Calculated properties

r²SCAN+rVV10 gives rubidium palladium sulfide (RbPd$_{2}$S$_{3}$) (R$\bar{3}$m) a volume of 23.4 Å3/atom.

vdW-DF3-opt2 predicts that barium aluminum nitride (BaAlN) (P4/nmm) has a volume of 21.4 Å3/atom.

HSE06 gives cesium lithium hafnium oxide (Cs$_{3}$LiHfO$_{4}$) (P2$_{1}$/m) a volume of 26.2 Å3/atom.

r²SCAN+U predicts that K$_{4}$Cu$_{3}$O$_{2}$(BO$_{3}$) (P2$_{1}$/m) has a volume of 18.1 Å3/atom.